Simulation summary

Q: What does HSE give for monoclinic BaCm(PO₄)₂ in C2/c?
A: The calculated direct gap Eg^dir is 0.41 eV.

Task: estimate the HSE result for tetragonal AgInCl₄ in P4̄2c.
Answer: calculated direct gap Eg^dir 3.79 eV and calculated SOC-corrected band gap 3.72 eV

Q: What does HSE give for AgRuH2Cl8 in P-1?
A: The calculated direct gap Eg^dir is 0.91 eV.

Q: What does r2SCAN+rVV10 give for PBr3 in Pnma?
A: The calculated direct gap Eg^dir is 3.42 eV.

Task: estimate the HSE result for tetragonal RbBa₂Nb₃O₁₀ in P4/mmm.
Answer: calculated direct gap Eg^dir 3.22 eV and calculated SOC-corrected band gap 2.80 eV

Task: estimate the HSE result for orthorhombic Ag₂O₃ in Fdd2.
Answer: calculated direct gap Eg^dir 1.96 eV and calculated SOC-corrected band gap 1.74 eV

Task: estimate the HSE result for monoclinic BaAsS₂ in P2₁/c.
Answer: calculated direct gap Eg^dir 2.08 eV and calculated SOC-corrected band gap 1.99 eV

Q: What does HSE give for triclinic C₄H₁₃N₃NiO₆V₂ in P1̄?
A: The calculated direct gap Eg^dir is 2.98 eV.

Q: What does HSE give for monoclinic Sr₆Y₂Al₄O₁₅ in C2?
A: The calculated direct gap Eg^dir is 5.81 eV and the calculated SOC-corrected band gap is 5.72 eV.

Task: estimate the HSE result for trigonal K₃LiCr₂Cl₉ in P3̄m1.
Answer: calculated direct gap Eg^dir 0.56 eV

Q: What does HSE give for monoclinic Rb₂Cd₂PdBr₈ in C2/m?
A: The calculated direct gap Eg^dir is 2.88 eV and the calculated SOC-corrected band gap is 2.81 eV.

Q: What does HSE give for rhombohedral K₇Nb(SO₄)₆ in R3̄?
A: The calculated direct gap Eg^dir is 4.50 eV and the calculated SOC-corrected band gap is 4.46 eV.

Task: estimate the HSE result for RbInUCl6 in P-31c.
Answer: calculated direct gap Eg^dir 2.96 eV

Task: estimate the HSE result for Tl2ZnI4 in P21.
Answer: calculated direct gap Eg^dir 3.55 eV, calculated SOC-corrected band gap 3.00 eV and calculated SOC-corrected minimum direct gap 3.06 eV

Task: estimate the HSE result for monoclinic Li₃CoMn₂O₆ in C2.
Answer: calculated direct gap Eg^dir 2.73 eV

Q: What does HSE give for rhombohedral TlCO₃ in R3̄?
A: The calculated direct gap Eg^dir is 3.86 eV, the calculated SOC-corrected band gap is 3.03 eV and the calculated SOC-corrected minimum direct gap is 3.87 eV.